Simulation summary

Formula	Symmetry	Method	Remark	Net moment [μB per atom]
ZrCl	P-3m1, #164	rev-vdW-DF2	-	0.0
LiBrClO$_{2}$	C2/m, #12	r2SCAN+D4	-	0.0
Zr$_{2}$CS	R-3m, #166	r²SCAN	-	0.0
GaPdO$_{2}$	R-3m, #166	r2SCAN+rVV10	-	0.0
Os$_{2}$RbO$_{8}$Br	P6$_{3}$/mmc, #194	r2SCAN+rVV10	-	0.0
Al$_{3}$VB$_{4}$	R-3m, #166	r²SCAN	-	0.0
TaPmO$_{4}$	P2/c, #13	r²SCAN	4f moments left out	0.0
Tc$_{2}$CaSi$_{2}$C	P4/mmm, #123	PBE	-	0.0